A Zn atom (neighbours O at 1.92, 1.95 and 2.01 Å; H at 1.79 Å; nearest metal Zn at 2.80 Å; 1.79 Å from the defect) at an O vacancy holding one H (charge +1; as H on metal; the missing O was bonded to 1 In, 1 Ga and 1 Zn; nearest metals Zn at 1.8 Å, In at 2.0 Å, Ga at 2.8 Å, Zn at 3.0 Å and Zn at 3.3 Å) in amorphous InGaZnO4 of low density (5.24 g/cm³) was studied in LAK on r²SCAN geometries (remark: such values missed their lab check; a learned potential made the glass; the structure isn't a minimum in HSE06), where its C_Q(⁶⁷Zn) equals 17.2 MHz and its η_Q equals 0.57.
Within DFT (r2SCAN), a Zn atom (bonded to 5 O; 3.65 Å from the defect) at interstitial H (charge +1; as a hydroxyl; nearest metals Zn at 2.4 Å, Zn at 2.5 Å, Zn at 2.5 Å, Zn at 2.6 Å and Ga at 2.8 Å) in a-InGaZnO (In:Ga:Zn = 1:3:6) (remark: such values missed their lab check; a learned potential made the glass) is found to have a C_Q(⁶⁷Zn) of -14.0 MHz and a η_Q of 0.78.
Within HSE06 on r²SCAN geometries, a Zn atom (bonded to 4 O; 3.92 Å from the defect) at interstitial H (charge -1; as H on metal; nearest metals In at 1.8 Å, In at 2.0 Å, Zn at 3.0 Å, Zn at 3.0 Å and Zn at 3.2 Å) in amorphous In-Ga-Zn oxide (In:Ga:Zn = 1:1:4) (remark: such values missed their lab check; a learned potential made the glass; usually not the lowest form at this charge; includes a lasting rearrangement of the glass) is found to have a C_Q(⁶⁷Zn) of 25.6 MHz.
Within HSE06 on r²SCAN geometries, a Zn atom (bonded to 4 O; 3.77 Å from the defect) at interstitial H (charge -1; as H on metal; nearest metals Zn at 1.8 Å, In at 1.9 Å, Zn at 2.8 Å, Ga at 3.0 Å and Zn at 3.2 Å) in a-InGaZnO (In:Ga:Zn = 1:2:1) (remark: such values missed their lab check; a learned potential made the glass; usually not the lowest form at this charge; includes a lasting rearrangement of the glass) is found to have a C_Q(⁶⁷Zn) of -14.0 MHz.
Within LAK on r²SCAN geometries, a Zn atom (bonded to 5 O at 2.00 to 2.17 Å) in a-InGaZnO (In:Ga:Zn = 3:1:2) (defect-free quenched configuration #3) (remark: such values missed their lab check; a learned potential made the glass; the sign means little, as η is near 1) is found to have a C_Q(⁶⁷Zn) of -17.0 MHz.
Within HSE06 on r²SCAN geometries, a Zn atom (bonded to 4 O; to 5 O without the defect; 2.41 Å from the defect) at an O vacancy holding two H (charge +2; as one H on metal and a hydroxyl; the missing O was bonded to 1 In and 3 Zn; nearest metals Zn at 2.0 Å, Zn at 2.0 Å, In at 2.1 Å, Zn at 2.4 Å and Zn at 3.6 Å) in a-InGaZnO (In:Ga:Zn = 1:1:2) (remark: such values missed their lab check; a learned potential made the glass) is found to have a C_Q(⁶⁷Zn) of 27.7 MHz.
Within DFT (r2SCAN), a Zn atom (bonded to 4 O; 3.82 Å from the defect) at an O vacancy holding one H (charge +1; as H on metal; the missing O was bonded to 1 In and 3 Zn; nearest metals Zn at 1.7 Å, In at 2.1 Å, Zn at 2.2 Å, Zn at 2.5 Å and Zn at 3.1 Å) in amorphous In-Zn oxide (In:Zn = 1:3) (remark: such values missed their lab check; a learned potential made the glass) is found to have a C_Q(⁶⁷Zn) of -24.4 MHz and a η_Q of 0.35.
A Zn atom (bonded to 4 O at 1.89 to 2.05 Å) (the lower in coupling of 2 such) in amorphous ternary oxide containing gallium and zinc in a mole ratio of 1 to 2 (defect-free quenched configuration #1) was studied in HSE06 on r²SCAN geometries (remark: such values missed their lab check; a learned potential made the glass), where its C_Q(⁶⁷Zn) equals 26.0 MHz.
Within LAK on r²SCAN geometries, a Zn atom (bonded to 5 O; 2.96 Å from the defect) at interstitial H (charge -1; as H on metal; nearest metals In at 1.9 Å, In at 1.9 Å, In at 2.8 Å, Zn at 3.0 Å and Zn at 3.2 Å) in amorphous In-Ga-Zn oxide (In:Ga:Zn = 5:1:6) (remark: such values missed their lab check; a learned potential made the glass; usually not the lowest form at this charge; the sign means little, as η is near 1) is found to have a C_Q(⁶⁷Zn) of -10.9 MHz.
Within LAK on r²SCAN geometries, a Zn atom (bonded to 4 O; 3.22 Å from the defect) at an O vacancy holding two H (charge 0; as two H on metals; the missing O was bonded to 4 In; nearest metals In at 2.3 Å, In at 2.6 Å, In at 2.6 Å, In at 2.8 Å and Zn at 3.0 Å) in amorphous ternary oxide containing indium and zinc in a mole ratio of 1 to 2 (remark: such values missed their lab check; a learned potential made the glass) is found to have a C_Q(⁶⁷Zn) of 43.2 MHz.